Formula & Space group & Theory & Remark & Alloy formation enthalpy from the R-3 parent compounds MgSnO3 and MgGeO3 [meV per atom] \\
\hline
ordered MgSn0.5Ge0.5O3 & R3 & HSEsol & doubtful: it includes the strain energy of another functional's geometry & 12.03 \\